fluorite-type PtSn2
functional: r2SCAN-L
average DOS within approximately ±0.4 eV of the Fermi level: 0.352 states/eV per atom

Fe2AlSi (Pm-3m, cubic), neutral Si-on-Al antisite defect (8-fold site), supercell size: 32 atoms
functional: TM
average DOS within approximately ±0.4 eV of the Fermi level: 0.788 states/eV per atom

NaCl-type hafnium(IV) carbide, Sn substituting for Hf, site fraction 1/16
functional: PBEsol
average DOS within approximately ±0.4 eV of the Fermi level: 0.158 states/eV per atom

Ba6O5F (C2/m, monoclinic)
functional: vdW-DF3-opt2
average DOS within approximately ±0.4 eV of the Fermi level: 0.186 states/eV per atom